DFT results

1. monoclinic PuP<sub>4</sub>O<sub>12</sub> [C2/m]: r²SCAN+U calculated minimum direct energy gap 2.01 eV, calculated band-gap energy (incl. SOC) 2.13 eV
2. trigonal Ta<sub>2</sub>GdK<sub>2</sub>RbO<sub>8</sub> [P-3m1]: hybrid DFT (HSE06) calculated minimum direct energy gap 5.84 eV, calculated band-gap energy (incl. SOC) 5.76 eV
3. monoclinic C<sub>15</sub>H<sub>8</sub>N<sub>2</sub>OS [P2<sub>1</sub>]: hybrid DFT (HSE06) calculated minimum direct energy gap 2.82 eV, calculated band-gap energy (incl. SOC) 2.63 eV
4. tetragonal K<sub>2</sub>TeO<sub>2</sub>F<sub>4</sub> [I4/m]: hybrid DFT (HSE06) calculated minimum direct energy gap 5.45 eV, calculated band-gap energy (incl. SOC) 5.43 eV, calculated min. direct gap (incl. SOC) 5.45 eV